Calculated properties

Sn4S7Se [R3m], under biaxial strain of -0.8% in the (10-10) plane / DFT-LDA (remark: doubtful) / direction-averaged hole mass mh (harmonic mean): 0.732 mₑ
Cs2Ga2SO3 [R-3m] / DFT-LDA (remark: doubtful) / direction-averaged hole mass mh (harmonic mean): 2.186 mₑ